Computed values

rhombohedral MgMnO2 [R-3m, no. 166] by rigid-ion Morse (force field) (remark: not the ground state) → lowest optical phonon at the zone centre (negative if imaginary) 195.6 cm⁻¹
WTe2, sheet, +3% biaxial strain in its plane by DFT (PBE) → lowest optical phonon at the zone centre (negative if imaginary) 117.4 cm⁻¹
cubic Hg3P2 [Pn-3m, no. 224] by PET-MAD-S 1.6 (machine-learned potential) → lowest optical phonon at the zone centre (negative if imaginary) -116.1 cm⁻¹
rhombohedral MgN2Si [R3m, no. 160], on the lattice of MgGeN2 by PET-OMAD-S+D3(BJ) (machine-learned potential) → lowest optical phonon at the zone centre (negative if imaginary) 203.2 cm⁻¹